Crystal, Symmetry, Case, Method, Remark, Formation energy [eV/atom]
wolframite-type TaScO4, -, -, DFT-LDA, doubtful: it includes the strain energy of another functional's geometry, -3.56
Ba2NiP, R3m, -, PET-OMat-S (machine-learned potential), -, -0.60
CoTiGeSi, #31, -, DFT (r2SCAN), -, -0.35
GaCoGe, #62, -, DFT (r2SCAN), -, -0.08
Pd2Au3In2, C2/m, -, MACE-MPA-0 (machine-learned potential), -, -0.30
In3Ga3P4Sb2, Cm, -, DFT (PBEsol), -, -0.17
ordered Ba0.25Sr0.5Ca0.25S, #65, -, DFT-LDA, doubtful: it includes the strain energy of another functional's geometry, -2.27
Ca4Sr2SeTe5, #12, -, DFT (r2SCAN), -, -2.00
Sr2CdO3, P-3m1, -, DFT (PBEsol), -, -2.22
Ga2CaB2O7, #167, -, DFT (r2SCAN), -, -2.56
Ni3Cu2Ag4, #8, -, WC, doubtful: it includes the strain energy of another functional's geometry, 0.15
GaAlSe3, Cmc21, -, SevenNet-0+D3(BJ) (machine-learned potential), -, -0.72
Y2GeCl2, #164, "2D sheet, number of layers: 1", r2SCAN+rVV10, -, -1.94
Bi2Sb4SeTe8, #8, "2D sheet, number of layers: 1", r2SCAN+D3(BJ), -, -0.13
BeK4P2, #166, -, vdW-DF3-opt1, doubtful: it includes the strain energy of another functional's geometry, -0.44
Cu8As, #139, -, DFT (r2SCAN), -, 0.02
V2CS2, #164, -, r2SCAN+D3(BJ), -, -0.94
PdPt3Ge2, Pmc21, -, optB88-vdW, doubtful: it includes the strain energy of another functional's geometry, -0.29
ordered Mg2Sc3Hf0.5Zr0.5, #139, -, r2SCAN+SOC, -, -0.04
Ta2BaSe5S, #8, -, DFT (PBEsol), -, -0.89
Cu2MgBa, #166, -, DFT (r2SCAN), -, -0.03
Ag3CuPd6Sb2, #8, -, PET-OMAD-S (machine-learned potential), -, -0.23
CaSr2, #139, -, hybrid DFT (HSE06), doubtful: it includes the strain energy of another functional's geometry, 0.02
Na2ZnCuF6, Amm2, -, DFT (r2SCAN), doubtful: it includes the strain energy of another functional's geometry, -2.52